DFT results

formula	space group	system	measured	method	remark	electron affinity [eV]
HfSSe	#11	sheet, 1L	-	rev-vdW-DF2	-	5.21
CaO	P63/mmc	(0001) surface, 9.5 Å film	CaO (Fm-3m): electron affinity 1 eV	HSE06	-	1.00
Mg2Al2S2Se3	#164	sheet, 1L	-	r²SCAN+rVV10	-	2.95
CdSnZn2Te4	#82	(100) surface, slab thickness = 16.3 Å	-	LDA	-	4.36
ordered W0.75Mo0.25S2	#6	sheet, N = 2 layers	-	rev-vdW-DF2	doubtful	4.26
InGa4N2As3	R3m	(11-20) surface, 3.7 Å film	-	HSEsol	-	3.47
SnGe2	#74	(110) surface, H-terminated 4.0 Å slab	-	r²SCAN	-	2.64
PtS2	R-3m	sheet, 2 layers	-	SCAN	-	4.59